Computed values

| compound | symmetry | functional | computed E_gap [eV] |
|---|---|---|---|
| tetragonal Sr₂CuO₄ | #139 | PBEsol+D3(BJ) | 0.00 |